Computed values

r²SCAN predicts that cubic AlFe in Pm-3m, #221 (tensile axis ∥ [110], all other σ_ij = 0) (remark: a lower, probably false magnetic state was set aside; run without spin, though a magnetic state lies lower at the highest stress; past the first instability in r2SCAN) has a dilatation at 7.5% applied strain in tension of 4.5 %, a dilatation at 10% applied strain in tension of 6.2 %, a dilatation at 12.5% applied strain in tension of 8.1 %, a dilatation at 15% applied strain in tension of 10.0 %, a dilatation at 17.5% applied strain in tension of 11.9 % and a dilatation at 20% applied strain in tension of 13.9 %.

r²SCAN predicts that ZrN in Fm-3m (in compression along [111], other stresses relaxed) has a ΔV/V_0 at a compressive strain of 12% of -5.0 %, a ΔV/V_0 at a compressive strain of 14% of -5.7 %, a ΔV/V_0 at a compressive strain of 16% of -6.4 %, a ΔV/V_0 at a compressive strain of 18% of -6.9 %, a ΔV/V_0 at a compressive strain of 20% of -7.2 % and a ΔV/V_0 at a compressive strain of 22% of -7.4 %.

r²SCAN predicts that tetragonal Sn in I41/amd, #141 (A5 (β-Sn) structure, shear system (010)[001], other stress components free to relax) has a volume strain ε_V under 1.4% applied shear strain of 0.0 %, a volume strain ε_V under 3.5% applied shear strain of 0.1 %, a volume strain ε_V under 5.2% applied shear strain of 0.1 %, a volume strain ε_V under 6.1% applied shear strain of 0.2 %, a volume strain ε_V under 7% applied shear strain of 0.2 % and a volume strain ε_V under 7.4% applied shear strain of 0.3 %.

r²SCAN predicts that an ordered alloy formed by replacing 1 out of every 16 Cu atoms with Sb in Cu in Fm-3m, #225 (neutral Im-3m Cu15Sb cell, [110] uniaxial tensile loading, all other stresses relaxed to zero) has a dilatation at 8.8% applied strain in tension of 1.2 % and a dilatation at 10% applied strain in tension of 1.1 %.

r²SCAN gives hexagonal Pd2Si in P-62m, #189 (Fe2P structure, under uniaxial tensile stress along [10-10]) (remark: past the first instability in r2SCAN) a dilatation at 5% applied strain in tension of 0.9 %, a dilatation at 7.5% applied strain in tension of 1.2 %, a dilatation at 10% applied strain in tension of 1.6 %, a dilatation at 12.5% applied strain in tension of 1.6 %, a dilatation at 15% applied strain in tension of 1.8 % and a dilatation at 17.5% applied strain in tension of 2.4 %.

r²SCAN gives orthorhombic CMo2 in Pbcn, #60 (ζ-Fe2N-type structure (a < c < b), uniaxial tension along [100], other stresses relaxed) a dilatation at 13.8% applied strain in tension of 4.8 %, a dilatation at 15% applied strain in tension of 5.5 %, a dilatation at 15.3% applied strain in tension of 6.0 %, a dilatation at 15.6% applied strain in tension of 6.3 %, a dilatation at 16.2% applied strain in tension of 6.5 % and a dilatation at 17.5% applied strain in tension of 7.0 %.

r²SCAN gives cubic CSi in F-43m, #216 (under hydrostatic tension) a relative volume change at 0.8% mean linear strain of 2.4 %, a relative volume change at 2% mean linear strain of 6.1 %, a relative volume change at 4% mean linear strain of 12.5 %, a relative volume change at 6% mean linear strain of 19.1 %, a relative volume change at 8% mean linear strain of 26.0 % and a relative volume change at 10% mean linear strain of 33.1 %.

r²SCAN gives an ordered alloy with Te on 1 of 16 Si sites in Si in Fd-3m (neutral Si15Te cell of symmetry R3m, in shear on (111) along [11-2], other stresses relaxed) (remark: the structure may change to another form before the highest stress; the cell distorts with no load, and only one orientation of that was followed; a metastable form, as the cell has a lower one with no load) a volume strain ε_V under 31.5% applied shear strain of -3.2 %, a volume strain ε_V under 35% applied shear strain of -4.0 %, a volume strain ε_V under 38.5% applied shear strain of -4.9 %, a volume strain ε_V under 42% applied shear strain of -6.0 % and a volume strain ε_V under 45.5% applied shear strain of -7.1 %.

r²SCAN gives tetragonal Al3Nb in I4/mmm, #139 (TiAl3-type (D022) structure, pulled in tension along [001] under a constant hydrostatic pressure of 4 GPa, other stresses allowed to relax, with stress and strain zeroed at the pressurized state) (remark: past the first instability in r2SCAN) a dilatation at 17.5% applied strain in tension of 14.1 %, a dilatation at 20% applied strain in tension of 16.2 %, a dilatation at 22.5% applied strain in tension of 18.3 %, a dilatation at 25% applied strain in tension of 20.4 %, a dilatation at 27.5% applied strain in tension of 22.5 % and a dilatation at 30% applied strain in tension of 24.6 %.

r²SCAN predicts that CoAl in Pm-3m (in tension along [100], other stresses relaxed) (remark: run without spin, though a magnetic state lies lower at the highest stress; past the first instability in r2SCAN) has a dilatation at 42.5% applied strain in tension of 15.8 %, a dilatation at 45% applied strain in tension of 17.2 %, a dilatation at 47.5% applied strain in tension of 18.7 %, a dilatation at 50% applied strain in tension of 20.2 %, a dilatation at 52.5% applied strain in tension of 21.6 % and a dilatation at 55% applied strain in tension of 23.3 %.

r²SCAN predicts that hexagonal Ge in P63/mmc, #194 (hexagonal-diamond structure, in tension along [10-10], other stresses relaxed) has a dilatation at 1% applied strain in tension of 0.7 %, a dilatation at 2.5% applied strain in tension of 1.7 %, a dilatation at 5% applied strain in tension of 3.5 %, a dilatation at 7.5% applied strain in tension of 5.3 %, a dilatation at 10% applied strain in tension of 7.0 % and a dilatation at 12.5% applied strain in tension of 8.7 %.

r²SCAN gives cubic Nb in Im-3m, #229 (shear plane (110), shear direction [001], remaining stresses zero) (remark: the structure may change to another form before the highest stress) a volume strain ε_V under 3% applied shear strain of 0.0 %, a volume strain ε_V under 3.5% applied shear strain of 0.0 %, a volume strain ε_V under 7% applied shear strain of 0.1 %, a volume strain ε_V under 10.5% applied shear strain of 0.3 %, a volume strain ε_V under 14% applied shear strain of 0.4 % and a volume strain ε_V under 17.5% applied shear strain of 0.6 %.

r²SCAN predicts that an ordered alloy formed by replacing 1 out of every 8 N atoms with C in AlN in P63mc, #186 (wurtzite, neutral Al8N7C cell (Cm), pulled along [0001] with lateral and shear stresses relaxed to zero) (remark: the structure may change to another form before the highest stress; the cell distorts with no load, and only one orientation of that was followed) has a dilatation at 18.4% applied strain in tension of 14.1 %.

r²SCAN gives hexagonal B2Hf in P6/mmm, #191 (AlB2 structure, under uniaxial tensile stress along [10-10]) a dilatation at 1% applied strain in tension of 0.7 %, a dilatation at 2.5% applied strain in tension of 1.7 %, a dilatation at 5% applied strain in tension of 3.4 %, a dilatation at 7.5% applied strain in tension of 4.9 %, a dilatation at 10% applied strain in tension of 6.2 % and a dilatation at 11.3% applied strain in tension of 6.8 %.